Crystal & Space group & Functional & Volume [Å³ per atom] \\
\hline
M-fergusonite LuNbO$_{4}$ & - & r²SCAN & 12 \\
orthorhombic Sr$_{4}$TaSbN$_{2}$O$_{6}$ & No. 38 & GGA-PBEsol & 15 \\
tetragonal Tl$_{2}$SnFCl$_{5}$ & No. 107 & r²SCAN & 27 \\
Ti2CuAl3 & P63/mmc & SevenNet-0 (machine-learned potential) & 15 \\